First-principles data

Q: What does r²SCAN give for the (110) face of tetragonal HfTiAuCu [P4mm] (6.9 Å slab)?
A: The WF is 4.34 eV.

Task: estimate the GGA-PBEsol result for the (110) face of tetragonal Sc4NiCu3 [P4/mmm] (9.0 Å slab).
Answer: WF 3.49 eV

Q: What does r²SCAN give for the (010) face of monoclinic Rh5Sn [C2/m] (7.8 Å slab)?
A: The WF is 4.96 eV.

Task: estimate the GGA-PBEsol result for the (100) face of orthorhombic TlSbO4 [Cmmm] (10.3 Å slab) (remark: doubtful).
Answer: WF 7.00 eV

Task: estimate the DFT-LDA result for the (11-20) face of hexagonal SrCuBi [P-6m2] (18.2 Å slab).
Answer: WF 3.66 eV

Task: estimate the GGA-PBEsol result for the (110) face of cubic AuZnGe [F-43m] (8.6 Å slab).
Answer: WF 4.62 eV

Task: estimate the r²SCAN result for the (100) face of monoclinic Ta4WC5 [C2/m] (9.0 Å slab).
Answer: WF 4.22 eV

Q: What does r²SCAN give for the (0001) face of hexagonal CsMo3Te3 [P63/m] (11.4 Å slab)?
A: The WF is 4.23 eV.

Q: What does SOGGA give for the (100) face of monoclinic Ca8RhAg2 [C2/m] (8.7 Å slab)?
A: The WF is 2.76 eV.

Q: What does HSE give for the (100) face of tetragonal LaAg2Al2 [I4/mmm] (9.0 Å slab)?
A: The WF is 3.71 eV.

Task: estimate the r²SCAN result for a slab model of the (001) surface of CaCrO3 (t ≈ 8 Å, outermost O atoms replaced with S).
Answer: WF 5.43 eV

Q: What does r²SCAN give for the (11-20) surface of Hf2ZrNbN3 [R3m] (7.9 Å film)?
A: The WF is 3.37 eV.

Q: What does GGA-PBEsol give for the (110) face of cubic HfPtNiIn [F-43m] (11.3 Å slab)?
A: The WF is 4.32 eV.

Q: What does GGA-PBEsol give for the (010) face of monoclinic In2AlSb3 [Cm] (5.8 Å slab)?
A: The WF is 4.32 eV.

Task: estimate the r²SCAN result for a slab model of the (11-20) surface of ScInAl (t ≈ 14 Å, outermost Al atoms replaced with Ga).
Answer: WF 4.26 eV

Task: estimate the TASK result for the (001) face of tetragonal HfTa4C5 [I4/m] (8.9 Å slab).
Answer: WF 2.75 eV

Task: estimate the GGA-PBEsol result for the (110) face of cubic TiVMoPt [F-43m] (6.5 Å slab).
Answer: WF 4.67 eV

Q: What does r²SCAN give for the (100) surface of Ta4Ga2C [Pbam] (7.2 Å film)?
A: The WF is 4.40 eV.

Q: What does r²SCAN give for the (311) face of body-centered cubic Au (6.4 Å slab)?
A: The WF is 5.13 eV.
Experimentally, Au (Fm-3m) has a work function of 5.1 eV (approximate).

Q: What does BEEF-vdW give for the (001) face of orthorhombic Nb6Mo5Cu [Immm] (20.2 Å slab)?
A: The WF is 4.88 eV.

Q: What does GGA-PBEsol give for a slab model of the (001) surface of La5P4As (thickness ≈ 11 Å, indexed as {110} in the underlying cubic cell, Sc substituted for the outermost La)?
A: The WF is 4.40 eV.

Task: estimate the r2SCAN+SOC result for the (10-10) face of hexagonal Mg3La3Pt2Pd [P-62m] (13.2 Å slab).
Answer: WF 2.63 eV

Task: estimate the HSE result for the (101) face of tetragonal MnPd4Al5 [P4/mmm] (11.8 Å slab) (remark: doubtful).
Answer: WF 4.36 eV

Task: estimate the GGA-PBEsol result for the (11-20) face of rhombohedral Sc4Ir3Ag [R-3m] (9.1 Å slab).
Answer: WF 3.94 eV

Q: What does HSEsol give for the (11-20) face of trigonal Sc2C [P-3m1] (6.6 Å slab)?
A: The WF is 2.99 eV.

Q: What does N12 give for the (100) face of tetragonal TaRuCu2 [I4/mmm] (3.6 Å slab)?
A: The WF is 3.94 eV.

Task: estimate the GGA-PBEsol result for the (110) face of tetragonal RhPtNi2 [P4mm] (5.7 Å slab).
Answer: WF 5.26 eV

Task: estimate the rMGGAC result for a slab model of the (110) surface of RuB2 (thickness: approx. 7 Å).
Answer: WF 5.24 eV

Task: estimate the HSEsol result for a slab model of the (010) surface of FeCo2B (t ≈ 10 Å, outermost Co atoms replaced with Mn) (remark: doubtful).
Answer: WF 3.68 eV

Q: What does GGA-PBEsol give for the (110) face of tetragonal SrCaAg2 [P4/mmm] (8.0 Å slab)?
A: The WF is 2.81 eV.

Task: estimate the SOGGA result for the (010) face of orthorhombic Sc6NiZn5 [Cmmm] (20.8 Å slab).
Answer: WF 3.81 eV

Q: What does rev-vdW-DF2 give for the (100) face of tetragonal LaCoGeN [P4/nmm] (9.6 Å slab)?
A: The WF is 3.47 eV.